Formula, Space group, Theory, Formation energy [eV per atom]
Tm2GeO5, Pnma, r²SCAN, -3.2